Computed values

DFT-LDA gives HfTa3Si4 (space group Pmma) a formation energy of -0.35 eV/atom.